DFT results

compound  case  functional  remark  segregation energy relative to the middle of the film (negative = favorable) [eV per Y]
substrate-free HfO2 film with a thickness of 6 cation layers, cut parallel to the (100) plane of the polar Pca21 crystal  polar axis along c, 1×2 cell, no passivation, 1 Hf replaced by Y with 1 interstitial H per 51 Å² cell, dopants in the first cation layer  one-shot HSE06 on r²SCAN+rVV10 orbitals and geometries  the same calculation in r2SCAN+rVV10 missed its lab check; the doped film is only metastable; the doped film is only metastable with the dopants in the middle  -1.739
slab model of the antipolar orthorhombic Pbca Hf0.5Zr0.5O2 (001) surface (free-standing, 6 cation layers)  orientation referred to a 10.0 × 5.2 × 5.1 Å cell, alternate Hf and Zr planes, clean slab, 2 Y replacing Hf and 1 O vacancy per 53 Å² lateral cell, dopants in the second cation plane  r²SCAN+rVV10  this method missed its lab check; includes a lasting rearrangement of the host; includes a rearrangement of a face with the dopants in the middle  -0.531
freestanding (10-10)-oriented film of wurtzite AlN (P63mc, 6 cation layers thick)  3×2 cell, bare, 1 Y_Al per 92 Å² cell, dopants in the second cation layer  r²SCAN+rVV10  this method missed its lab check  -0.382
a free-standing (101) film of 6 cation layers cut from anatase (I41/amd) TiO2  2×1 cell, bare, doped with 2 Y for Ti and 1 O vacancy per 39 Å² cell, dopants in the outermost cation layer  PBEsol on r²SCAN+rVV10 geometries  the same calculation in r2SCAN+rVV10 missed its lab check  -0.282